First-principles data

Ru(10-10) with a terrace F density of 1.1 per nm², etch step *RuO3 + *F → RuO3F(g) (the Ru is an adatom, and takes F from the terrace), 0.92 nm² slab cell / r²SCAN+rVV10 (remark: not checked against measurements; its electronic state is in doubt; r2SCAN+rVV10's magnetism here may be an artefact; the open-shell product is less sure) / ΔE_des of the gaseous product: 7.67 eV
fluorinated m-HfO2(-111) with 18.3 F/nm², ligand transfer F* + Htfac → tfac* + HF (tfac = trifluoroacetylacetonate), which hands tfac to a top Hf atom (originally bonded to 5 F and 3 O), 1.31 nm² slab cell / ωB97M-V//r²SCAN+rVV10 (remark: not checked against measurements; includes a rearrangement after desorption; the starting site has a lower form; the surface is metastable, as it has a lower form) / ΔE_des of the gaseous product: -0.75 eV
Ta(110) with a terrace F density of 0.8 per nm², etch step *TaOF + *F → TaOF2(g) (the Ta is an adatom, and takes F from the terrace), 1.23 nm² slab cell / rev-vdW-DF2//r²SCAN+rVV10 (remark: not checked against measurements; its electronic state is in doubt; the open-shell product is less sure; the product is barely a minimum) / ΔE_des of the gaseous product: 3.88 eV
Si(100)-(2×1)-H with singly H-terminated dimer atoms, reaction Si-H* + NiCp2 → Si-Ni(C5H5)* + CpH (ligand exchange on a hydrogen-ended surface), in-plane supercell area 1.18 nm² / RPBE//r²SCAN+rVV10 (remark: not checked against measurements; includes a rearrangement after desorption) / energy of desorption of the gaseous product: -0.83 eV
adsorbate-free RuO2(110), etch step *OH + *OH → *O + H2O(g) (H2O forming from OH and a neighbouring OH; once the site has reacted with 2 HBr), 1.18 nm² slab cell / r²SCAN+rVV10 (remark: not checked against measurements; a better way to the gas may need less; r2SCAN+rVV10's magnetism here may be an artefact) / ΔE_des of the gaseous product: 2.10 eV
otherwise clean Ge(001)-2×1 in which the first atom's dimer partner is one Ga atom, reaction H* + H* → H2(g) (recombinative desorption) at neighbouring atoms of two dimers in one row (Ge-H and Ge-H), in-plane supercell area 2.56 nm² / r²SCAN+rVV10 (remark: not checked against measurements; includes a rearrangement after desorption) / energy of desorption of the gaseous product: -0.12 eV
adsorbate-free InP(110), etch step *In + *PH2 + HBr(g) → *In-Br + PH3(g) (HBr turning PH2 into PH3; once the site has reacted with 2 HBr), 1.47 nm² slab cell / RPBE//r²SCAN+rVV10 (remark: not checked against measurements; a better way to the gas may need less; the reference surface relaxed to a lower form) / ΔE_des of the gaseous product: 0.49 eV
α-cristobalite SiO2(101) surface with 4.9 single silanols/nm², etch step (*CH2)2(*O)SiF + HF(g) + H2O(g) → (*CH2)2SiF2 + *OH + H2O(g) (HF breaking the Si-O back bond, with H2O as the proton's relay; CH2 in place of two of the site's O neighbours), A_cell = 1.63 nm² / HSE06-D3(BJ)//r²SCAN+rVV10 with a ωB97M-V cluster correction (remark: not checked against measurements; a better way to the gas may need less) / desorption energy E_des of the volatile product: 0.61 eV
bare MgO(100), etch step *Mg + *OH + HCl(g) → *Mg-Cl + H2O(g) (HCl turning OH into H2O; once the site has reacted with 1 HCl), 1.41 nm² cell / rev-vdW-DF2//r²SCAN+rVV10 (remark: not checked against measurements; includes a rearrangement after desorption; the product is barely a minimum) / desorption energy E_des of the volatile product: 0.25 eV
W(110) with a terrace F density of 0.9 per nm², etch step *WF5 + *F → WF6(g) (the W is an adatom, and takes F from the terrace), 1.13 nm² slab cell / rev-vdW-DF2//r²SCAN+rVV10 (remark: not checked against measurements) / ΔE_des of the gaseous product: 1.58 eV
(0001) β-Si3N4 bearing 6.0 Si-H bonds and 6.0 NH groups per nm², etch step (*N)2(*NH)SiH + HF(g) + HF(g) → (*N)(*NH)SiHF + *NH + HF(g) (HF breaking the Si-N back bond (to *N), with a second HF as the proton's relay), A_cell = 1.50 nm² / HSE06-D3(BJ)//r²SCAN+rVV10 with a CCSD(T) cluster correction (remark: not checked against measurements; a better way to the gas may need less) / desorption energy E_des of the volatile product: 0.33 eV
otherwise unpassivated InN(10-10) surface, reaction Al(CH3)2* + H* → AlCH3* + CH4(g) (elimination from an adsorbed fragment; the group's CH3 leaves with the other site's H) at two bonded surface atoms (In-H and N-Al(CH3)2), in-plane supercell area 1.61 nm² / r²SCAN+rVV10 (remark: not checked against measurements; the surface rearranged as it relaxed) / energy of desorption of the gaseous product: 0.24 eV
amorphous Al2O3 with an areal fluorine density of 7.2 atoms/nm², etch step *AlF + *O + HF(g) + HF(g) → *AlF-F + *O-H + HF(g) (HF splitting its H-F bond over AlF and O, with a second HF as the proton's relay), site of one Al bound at the start to F at 1.78 Å plus O at 1.80, 1.88, 1.88 and 1.88 Å, in a 1.11 nm² cell / RPBE//r²SCAN+rVV10 (remark: not checked against measurements; a better way to the gas may need less; one patch of a glass that a learned potential made; one site of one small amorphous model; the surface is metastable, as it has a lower form) / desorption energy E_des of the volatile product: 0.39 eV
adsorbate-free IrO2(110), etch step *OH + *OH → *O + H2O(g) (H2O forming from OH and a neighbouring OH; once the site has reacted with 2 HBr), 1.20 nm² slab cell / RPBE//r²SCAN+rVV10 (remark: not checked against measurements; a better way to the gas may need less; a structure isn't fully relaxed; its electronic state is in doubt) / ΔE_des of the gaseous product: 1.17 eV